Computed values

cassiterite (SnO2), V_O-H_i, charge state +1, C_2v symmetry by RPBE at r2SCAN's lattice (remark: the H fills the vacancy) => average H–Sn bond length over 3 bonds to the defect H 2.119 Å